DFT results

- BN (F-43m), B vacancy paired with Si replacing B (VB–SiB), charge -1, spin 1/2, about Cs symmetry, nucleus: B with 4 N at 1.52 to 1.59 Å, 1.52 Å from the atom with the most spin: PBEsol on HSE06 geometries isotropic ¹¹B hyperfine coupling constant -12.8 MHz, ¹¹B anisotropic hyperfine constant b (A∥ = a + 2b) 2.23 MHz, e²qQ/h for ¹¹B 0.51 MHz, spin-up minus spin-down electron count in the atom's Voronoi cell -0.002 electrons